Calculated properties

compound & case & functional & remark & relative energy with respect to the ferroelectric Pca2_1 film [meV per formula unit] \\
\hline
strontium-doped Hf$_{0.5}$Zr$_{0.5}$O$_{2}$, antipolar orthorhombic phase (Pbca), 3.12% of cation sites doped, 1.56% of oxygen sites vacant as compensation & clamped to the polar phase's (001) plane at -1% biaxial strain, in its own lowest orientation, one quasi-random Zr16Hf15SrO63 cell & HSE06 on r2SCAN+rVV10 geometries & not checked against measurements & -17.1 \\
O-deficient, La-doped monoclinic HfO$_{2}$ (P21/c), 6.25% of cation sites holding La and 1.56% of O sites empty for charge neutrality & clamped to the polar phase's (111) plane at +1% biaxial strain, in its own lowest orientation, one quasi-random Hf30La2O63 cell & HSE06 on r2SCAN+rVV10 geometries & not checked against measurements & 45.9 \\
Gd-doped polar orthorhombic Hf$_{0.5}$Zr$_{0.5}$O$_{2}$ (Pca2₁) with Gd on 12.5% of cation sites and charge-compensating vacancies on 3.12% of O sites & clamped to the polar phase's (001) plane at 0% biaxial strain, in its own lowest orientation, one quasi-random Hf14Zr14Gd4O62 cell & PBEsol & not checked against measurements & 0.0 \\
ZrO$_{2}$ in the tetragonal P42/nmc structure with Ga replacing 12.5% of the cations, charge-balanced by vacancies on 3.12% of the O sites & clamped to the polar phase's (001) plane at 0% biaxial strain, in its own lowest orientation, one quasi-random Zr28Ga4O62 cell & r2SCAN+rVV10 & this method missed its lab check; the polar phase is strongly distorted; the tetragonal cell is distorted, and is tetragonal only on average & -22.5 \\
monoclinic (P21/c) HfO2 with Be on 3.12% of the cation sites and compensating vacancies on 1.56% of the O sites & clamped to the polar phase's (001) plane at 0% biaxial strain, in its own lowest orientation, one quasi-random Hf31BeO63 cell & LDA & not checked against measurements & -52.6 \\
O-deficient, Sr-doped monoclinic HfO$_{2}$ (P21/c), 3.12% of cation sites holding Sr and 1.56% of O sites empty for charge neutrality & clamped to the polar phase's (001) plane at +2% biaxial strain, in its own lowest orientation, one quasi-random Hf31SrO63 cell & PBEsol & not checked against measurements & -76.5 \\
O-deficient, Ba-doped monoclinic Hf$_{0.5}$Zr$_{0.5}$O$_{2}$ (P21/c), 3.12% of cation sites holding Ba and 1.56% of O sites empty for charge neutrality & clamped to the polar phase's (111) plane at -1% biaxial strain, in its own lowest orientation, one quasi-random Zr16Hf15BaO63 cell & r2SCAN+rVV10 & not checked against measurements; the monoclinic phase is strongly distorted & 41.7 \\
tetragonal ZrO$_{2}$ (P42/nmc) whose O sites are 1.56% vacant, uncompensated & clamped to the polar phase's (111) plane at -2% biaxial strain, in its own lowest orientation, Zr32O63 cell & r2SCAN+rVV10 & this method missed its lab check & 4.4 \\
vacancy-compensated N-doped Hf$_{0.5}$Zr$_{0.5}$O$_{2}$ (monoclinic, P21/c) with 3.12% N on anion sites and 1.56% vacancies on O sites & clamped to the polar phase's (001) plane at 0% biaxial strain, in its own lowest orientation, one quasi-random Hf16Zr16O61N2 cell & r2SCAN+rVV10 & not checked against measurements & -42.5 \\
monoclinic (P21/c) ZrO2 & clamped to the polar phase's (101) plane at -1% biaxial strain, in its own lowest orientation & PBEsol & not checked against measurements; the monoclinic phase is strongly distorted & 50.3 \\
O-deficient, Y-doped monoclinic ZrO$_{2}$ (P21/c), 12.5% of cation sites holding Y and 3.12% of O sites empty for charge neutrality & clamped to the polar phase's (111) plane at +2% biaxial strain, in its own lowest orientation, one quasi-random Zr28Y4O62 cell & PBEsol & not checked against measurements; the polar phase is strongly distorted; a more distorted form of the stress-free polar phase is lower & -13.5 \\
antipolar orthorhombic (Pbca) ZrO2 with La on 6.25% of the cation sites and compensating vacancies on 1.56% of the O sites & clamped to the polar phase's (001) plane at 0% biaxial strain, in its own lowest orientation, one quasi-random Zr30La2O63 cell & r2SCAN & not checked against measurements & -1.1 \\